Computed values

transition-state theory with Eckart tunneling on ωB97M-V//ωB97X-D3(BJ) run on gas-phase formation of ScHCl2 and SiHCl3 from ScCl3 and SiH2Cl2 via ligand exchange (remark: not checked against measurements; in ωB97M-V at 300 °C it's limited by the products' separation, so only an upper bound) finished: log₁₀ of the rate coefficient in cm³ molecule⁻¹ s⁻¹ at 100 °C in the high-pressure limit = -25.9, log₁₀ of the rate coefficient in cm³ molecule⁻¹ s⁻¹ at 200 °C in the high-pressure limit = -22.3, log₁₀ of the rate coefficient in cm³ molecule⁻¹ s⁻¹ at 300 °C in the high-pressure limit = -20.0, log₁₀ of the rate coefficient in cm³ molecule⁻¹ s⁻¹ at 400 °C in the high-pressure limit = -18.9
r2SCAN-D4//ωB97X-D3(BJ) run on the gas-phase dissociation BCl2(Me-amd) → BCl2 + Me-amd, Me-amd: N,N'-dimethylacetamidinato (remark: not checked against measurements) finished: BDE at 0 K = 4.93 eV
ωB97M-V/SMD//B3LYP-D4 run on second intermediate in the aqueous cleavage of the Si-O bond of Si(OH)2F-OH by HF with H3O⁺, 3 further explicit waters, etchant at 1 mol/L, its parts already together, associative path; at this point: adduct finished: Wiberg bond index of the Si–O bond to the leaving group = 0.41, intrinsic atomic orbital (IAO) charge on the Si center = 1.99 e, IAO atomic charge on the departing O atom = -0.71 e
LAK run on orthorhombic YPdAl, r2SCAN structure, axes b < a < c finished: G/A (ballistic) across (111) = 0.406 ×10¹⁵ S/m²
ωB97M-V//PBE0-D3(BJ) run on gas-phase reaction AlMeF2 → AlF2 + Me (remark: not checked against measurements) finished: reaction enthalpy for bond cleavage at 298 K = 366.4 kJ/mol, Gibbs free energy of reaction at 298 K and 1 bar = 321 kJ/mol, Gibbs free energy of reaction at 500 K and 1 bar = 289 kJ/mol, Gibbs free energy of reaction at 700 K and 1 bar = 257 kJ/mol
optB86b-vdW on r2SCAN geometries run on CoSi2 (Fm-3m), dissolved Ta, rich limits set by the pure elements or spontaneous vacancies, ignoring other compounds (remark: not checked against measurements) finished: equilibrium activation energy for diffusion by the interstitial mechanism, relative to its most stable site (Co-rich limit) = 3.39 eV, equilibrium activation energy for diffusion by the interstitial mechanism, relative to its most stable site (Si-rich limit) = 2.86 eV
RPBE ΔSCF on r2SCAN+rVV10 geometries run on Mo(110) surface with a 1/2 ML (2×1) oxygen overlayer in threefold sites, N atom (in C2H6N; bonded to 2 C, and to 2 Mo of the surface) of reacted Hf(NMe2)4 (split into C6H18HfN3 (on Mo and O) and C2H6N (on Mo)), coverage 0.89 per nm² (remark: its lab check passed, but had no case like this; other products may be lower) finished: N 1s binding energy (referenced to the Fermi level, calibrated to one measured line) = 398.30 eV
ωB97M-V/SMD//B3LYP-D4 run on breaking of the B–F bond of [B(OH)3-F]⁻(aq) by a water molecule with the aid of HF, 3 further explicit waters, etchant at 1 mol/L, dissociative path (remark: this method missed its lab check) finished: electronic energy change on forming the reactant complex from the isolated reactants = -60.1 kJ/mol, electronic energy of the first transition state relative to the separated reactants (B-F breaks and H transfer) = -24.7 kJ/mol, electronic energy of the first intermediate relative to the separated reactants (with the bond broken and nothing in its place) = -60.7 kJ/mol, electronic energy of the transition state involving 2 hydrogen transfers (TS2) referenced to the infinitely separated reactants = -27.8 kJ/mol, electronic energy of the second intermediate relative to the separated reactants (with the bond broken and nothing in its place) = -63.7 kJ/mol, electronic energy change from the separated reactants to the third transition state, in which a new B–O bond is formed = -31.3 kJ/mol
r2SCAN on r2SCAN+rVV10 geometries run on bare Co(0001), C atom (bonded to H, C and N, and to Co of the surface; one of 2 alike) of intact adsorbed pyrrole, coverage 1.19 per nm² finished: ground-state Bader charge of C = 0.14 e, final-state Bader charge of C, including the core-hole charge = -0.84 e, ΔN_Bader of the adsorbate (core-hole state minus ground state, overestimates charge transfer) = 0.84
r2SCAN meta-GGA run on amorphous InGaZnO4 (cooled at 270 K/ps), Ga atom (bonded to 4 O; 3.29 Å from the defect) at an O vacancy holding one H (charge +1; as H on metal; the missing O was bonded to 2 In and 1 Zn; nearest metals Zn at 1.9 Å, In at 2.1 Å, In at 2.3 Å, Ga at 3.2 Å and Ga at 3.3 Å) (remark: not checked against measurements; a learned potential made the glass; without the cell's charged background, about 0.2 eV higher per unit of positive charge; with the core hole its sign may differ) finished: initial-state Ga 1s core-level shift (CLS) from the mean Ga binding energy in the defect-free film = 0.13 eV, initial-state chemical shift of the Ga 1s XPS binding energy from the same atom's defect-free value = 0.14 eV
DFT (PBEsol) run on perovskite CdTiO3, stress-free, space group Pna21, pseudocubic axes a ≤ b ≤ c (remark: not checked against measurements) finished: average Ti polar off-centering along a = 0.000 Å, average polar displacement of Ti along b = 0.000 Å, mean Ti polar displacement along the c axis = 0.099 Å
PBE0-D3(BJ)/SMD//B3LYP-D4 with 12 explicit outer waters run on acid dissociation [BF(OH)3]⁻ ⇌ [BOF(OH)2]²⁻ + H⁺ in aqueous solution (remark: the same calculation in ωB97M-V/SMD missed its lab check; the method's mean absolute error on like measurements is 2.2 log units) finished: acid dissociation constant (pKa) at 25 °C = 16.1
LAK ΔSCF on r2SCAN geometries run on amorphous multicomponent oxide with In, Ga and Zn cations in a mole ratio of 1:1:2, Zn atom (neighbours O at 1.98, 1.99 and 2.01 Å; H at 1.67 Å; nearest metal Zn at 2.73 Å; 1.67 Å from the defect) at an O vacancy holding one H (charge +1; as H on metal; the missing O was bonded to 1 In, 1 Ga and 2 Zn; nearest metals Zn at 1.9 Å, Zn at 1.9 Å, In at 2.3 Å, Ga at 2.9 Å and Ga at 3.6 Å) (remark: not checked against measurements; a learned potential made the glass; without the cell's charged background, about 0.2 eV higher per unit of positive charge) finished: ΔBE(Zn 2p) relative to the Zn mean in the defect-free film = 0.42 eV
r2SCAN meta-GGA run on interstitial O2 in an amorphous In–Ga–Zn oxide with atomic ratio In:Ga:Zn = 4:2:3, at a site beside a void where it rests at charge 0 as a triplet O2 molecule, with O bonded to Zn at 2.35 Å, and O bonded to Zn at 2.41 Å, Fermi level at the conduction band minimum, against O2 gas (remark: a learned potential made the glass; not checked against measurements, and a related check on crystals missed; without dispersion; one site in one model; in a larger cell the conduction band may take its electrons) finished: formation energy at charge -2 = 1.19 eV
DD-r2SCAN run on hafnium silicate (I4_1/amd), V_Si center, net spin 4 μB at charge +2 and 3 μB at charge +1, in a metastable form at charge +1 (remark: the same atoms are lower as another defect) finished: configuration-coordinate difference ΔQ between the q = +2 and q = +1 equilibrium geometries = 3.33 amu^½ Å, maximum atomic displacement between charge states +2 and +1 = 0.17 Å
PBE0-D3(BJ) on r2SCAN+rVV10 geometries run on amorphous HfO2 network, reaction Hf-O + HBr → Hf-Br + H-O of one molecule with one Hf-O bond, at one 1.92 Å bond picked for a low transition state, with the attacked Hf bonded to 7 O, and the leaving O to 2 Hf at an angle of 113° to the bond (remark: the same calculation in r2SCAN+rVV10 missed its lab check on reaction energies; a learned potential made the glass; other bonds change too; the search is unsure in glasses with a metal; the molecule falls apart with no barrier; the attacked bond doesn't fully break) finished: reaction energy ΔE referenced to the isolated molecule and the bare glass, negative if favorable = -0.41 eV
LAK run on O_i in a supercell of m-HfO2(010) between TiN(001) electrode slabs, 9.4 Å from the electrode's outer plane at interface 1, in the monoclinic HfO2, 9.4×10¹³ per cm² (remark: one site in one model; the defect moves or rebonds away from this site; includes a wider rearrangement of the stack; a lone defect's would differ; only one void was searched; not checked against measurements) finished: ΔEf at the gate-electrode Fermi level, O2 molecules as reference = -5.31 eV
LAK + Boltzmann transport with a constant mean free path run on BaNb7O9 (P4/mmm), r2SCAN structure (remark: not checked against measurements) finished: three-axis-averaged transverse orbital Δρ/ρ(0) at Bℓ = 100 T nm (ℓ the mean free path) = 2.2 %, three-axis-averaged transverse orbital Δρ/ρ(0) at Bℓ = 1000 T nm (ℓ the mean free path) = 77 %, longitudinal Lorentz-force magnetoresistance Δρ/ρ0 (three-axis mean, B × mean free path = 100 T nm) = 1.0 %, longitudinal Lorentz-force magnetoresistance Δρ/ρ0 (three-axis mean, B × mean free path = 1000 T nm) = 15 %
RPBE//rev-vdW-DF2 run on dinickel silicide (Pnma), (111)-oriented surface, outer planes as cut: Si/Ni2/Si/Si at depths of 0.0/0.2/0.4/0.6 Å, axes: 5.0 × 3.7 × 7.0 Å (remark: not checked against measurements) finished: surface energy γ (at mid-range chemical potentials) = 1.8 J m-2
r2SCAN on r2SCAN+rVV10 geometries run on clean W(110), reacted AlMe2(OiPr) (split into C4H10AlO (on W) and CH3 (on W)), coverage 0.88 per nm² (remark: other products may be lower) finished: post-adsorption work function φ = 3.87 eV
B2GP-PLYP-D3(BJ)//ωB97X-D3(BJ) run on SnF3 + F⁻ channel of DEA to gaseous SnF4 (remark: not checked against measurements) finished: thermochemical threshold Eth(0 K) = 1.14 eV
r2SCAN ΔSCF on r2SCAN+rVV10 geometries run on Si(100)-(2×1):Cl with Cl–Si–Si–Cl dimers, O atom (in C2HF3O2; bonded to H and C) of reacted CF3COOH (inserted into a surface Si-Si bond), coverage 0.85 per nm² (remark: other products may be lower) finished: binding energy Eb of the oxygen 1s level with respect to the vacuum level of the surface without adsorbates (calibrated to one measured line) = 538.72 eV
r2SCAN meta-GGA run on amorphous indium-gallium oxide (2:1 In:Ga), O atom (bonded to 1 In and 2 Ga; to 2 In and 1 Ga without the defect; 2.04 Å from the defect) at an O vacancy (charge +2; the missing O was bonded to 1 In and 2 Ga; nearest metals Ga at 2.3 Å, Ga at 2.4 Å, In at 2.4 Å, Ga at 3.1 Å and Ga at 3.1 Å) (remark: not checked against measurements; a learned potential made the glass; the structure isn't a minimum in HSE06; includes a lasting rearrangement of the glass; without the cell's charged background, about 0.2 eV higher per unit of positive charge; with the core hole its sign may differ) finished: initial-state O 1s core-level shift (CLS) from the mean O binding energy in the defect-free film = 0.61 eV, initial-state chemical shift of the O 1s XPS binding energy from the same atom's defect-free value = 0.78 eV
r2SCAN+rVV10 run on LaCp3 adsorbed on bare Cu(111), coverage 1.14 per nm², intact (remark: this method missed its lab check; at best metastable, as a reacted form is lower in r2SCAN+rVV10) finished: electronic adsorption energy ΔE_ads, exothermic negative = -1.28 eV
r2SCAN meta-GGA run on α-quartz silica (P3_221), nearest-neighbor O_i–C_Si pair, charge 0, C1 symmetry, local vibrational mode: the 2nd highest of 5, in a phonon gap (remark: its lab check passed, but had no case like this) finished: harm. freq. = 1025 cm^-1, harmonic frequency with ¹³C substituted for ¹²C at the defect C atom = 1006 cm^-1
DLPNO-CCSD(T)/CBS//B3LYP-D4 plus ωB97M-V/SMD solvation run on the aqueous cleavage of the Si-C bond of SiF3-CH3 (a cluster model of a low-k organosilicate) by water, 3 further explicit waters, in pure water, an alternative to the lowest path found, associative path (remark: this method missed its lab check) finished: ΔG‡ at 25 °C (maximum rise in G from the reactants or any prior minimum) = 166.9 kJ/mol
ωB97M-V with measured sublimation enthalpies and rev-vdW-DF2's formation energy of the solid run on the reaction Ti(CH3CH(CH3)O)4(g) + 3/2 [AlI3]2(g) + 5/2 H2(g) → Al3Ti(s) + 4 CH3C(CH3)O(g) + 9 HI(g) (remark: this method missed its lab check) finished: enthalpy change of the reaction at 298 K = 14.43 eV
PBE0-D3(BJ) on r2SCAN+rVV10 geometries run on organosilicate glass (SiCOH) in porous form (methyl:Si = 2:3, cell formula Si27C18O45H54), one CO2 molecule, at one cell's bottleneck, centred 2.5 Å from the nearest atom of the undisturbed glass, closest contact O to H 2.64 Å (remark: not checked against measurements; the glass is a bond-switching model; one of the path's saddles is unconfirmed, so the barrier may be too low) finished: bottleneck energy of the easiest permeation path through the glass, relative to the permeant in vacuum = -0.24 eV, Ea for diffusion (highest transition state on the easiest route through the glass vs. the most stable site) = 0.11 eV
DD-RSH-CAM run on cubic yttrium oxide, Mo_Y center, on the 8a site with 6 O neighbours at a mean 2.28 Å finished: shortest Mo–O bond length, q = +3 = 1.92 Å, off-center distance of the Mo dopant, charge state +3 = 0.00 Å, shortest Mo–O bond length, q = +2 = 1.99 Å, off-center distance of the Mo dopant, charge state +2 = 0.00 Å, shortest Mo–O bond length, q = +1 = 2.05 Å, off-center distance of the Mo dopant, charge state +1 = 0.00 Å
r2SCAN+rVV10 run on amorphous Si36N22C28H54 (SiCN:H, [H] = 39 at.%), reaction Si-C + H2 → Si-H + H-C of one molecule with one Si-C bond, lowest found in a search over such bonds (remark: barely checked against measurements; the glass is a bond-switching model; probably about 0.2 eV too low, to judge by coupled cluster on molecules) finished: transition state energy ETS (referenced to the free gas and pristine glass) = 1.75 eV
RPBE//rev-vdW-DF2 run on cleavage of chlorine from surface-bound SiClF, with SiF and Cl both staying adsorbed, on tetragonal WSi2(112) terminated by silicon finished: forward barrier Ea,fwd, referenced to the adsorbed reactant = 0.34 eV
RPBE run on a single Ir adatom at a B step (with a triangular microfacet), with Ta in every second site of its edge, of Ir(111) (remark: the added element's arrangement is assumed) finished: E_step − E_terrace (adatom at the lower step edge) = -1.067 eV